2e15 cm-3 doped 3C-GaN of thickness 30 µm by PBE electron-phonon scattering with PBE bands corrected to HSE06, in an energy-diffusion equation -> drift velocity of electrons at breakdown 1.19 10⁷ cm/s